CeZr7O16 (space group P1)
functional: r²SCAN + SOC
spin splitting ΔE_VB: 8 meV
CB spin splitting: 13 meV

Rh₆Ga₅Al (space group Immm, #71)
functional: r²SCAN
ε′(633 nm): 4.2
ε″(633 nm): 13